Calculated properties

At the MS0 level, Zn substituting for Al in monoclinic Sr3Al2Ge4 (C2/m) (1 in every 6 substituted) (remark: doubtful: it includes the strain energy of another functional's geometry) shows a substitution energy of 0.38 eV. According to r2SCAN meta-GGA, Ti substituting for Hf in tetragonal Hf2NbPd9 (P4/mmm) (1 in every 4 substituted) has a substitution energy of 0.62 eV. According to GAM, Ni substituting for Zr in trigonal zirconium diboride (P-3m1) (1 in every 18 substituted) (remark: doubtful: it includes the strain energy of another functional's geometry) has a substitution energy of 5.18 eV. At the r2SCAN+D3(BJ) level, Hf substituting for Nb in orthorhombic NbTe5 (Cmcm) (1 in every 6 substituted) shows a substitution energy of -1.50 eV. At the DFT (PBEsol) level, Al substituting for Si in cubic strontium disilicide (1 in every 16 substituted) (remark: doubtful) shows a substitution energy of 0.21 eV. According to optPBE-vdW, As substituting for Bi in orthorhombic BiInS3 (Pnma) (1 in every 8 substituted) (remark: doubtful: it includes the strain energy of another functional's geometry) has a substitution energy of 0.74 eV. At the DFT (PBEsol) level, B substituting for Ga (site 4 of 6) in monoclinic Ga6N3P2As (Pm) (1 in every 12 substituted) shows a substitution energy of 0.49 eV. According to r2SCAN meta-GGA, Hg substituting for Au (site 1 of 2) in Au3Ag12Cu (P4/mmm) (1 in 6) has a substitution energy of 0.21 eV.